Calculated properties

## Co2AlPb2 in P-3m1, +2% biaxial strain in the (0001) plane
LDA results
cell length a: 4.072 Å
theoretical density: 10.18 g/cm³
average distance from each atom to its closest neighbor: 2.519 Å
shortest Al–X distance (X in the first shell): 2.435 Å
maximum first-shell Al–neighbour separation r$_{max}$: 2.435 Å
strain perpendicular to the (0001) plane: -3.168 %

## Hf2ZrTaSi4 in Pmmm, at 12 GPa
GGA-PBE results
cell length a: 3.757 Å
cell parameter along the b axis: 4.531 Å
unit-cell edge length c: 7.494 Å
theoretical density: 9.652 g/cm³
average distance from each atom to its closest neighbor: 2.647 Å
mean distance d$_{avg}$ of the 12 nearest atoms from the Zr site: 2.838 Å

## AgMg$_{14}$Sb in P$\bar{6}$m2, under uniaxial strain of +2% in the [0001] direction
r²SCAN results
cell length a: 6.251 Å
unit-cell edge length c: 10.43 Å
theoretical density: 2.682 g/cm³
average distance from each atom to its closest neighbor: 3.114 Å
shortest Ag–X distance (X in the first shell): 3.109 Å
maximum first-shell Ag–neighbour separation r$_{max}$: 3.125 Å

## Nb$_2$ScYO$_8$ in P2, under biaxial strain of +0.75% in the (001) plane
GGA-PBEsol results
cell length a: 5.044 Å
cell parameter along the b axis: 5.438 Å
unit-cell edge length c: 5.133 Å
theoretical density: 5.299 g/cm³
average distance from each atom to its closest neighbor: 1.952 Å
shortest Y–X distance (X in the first shell): 2.215 Å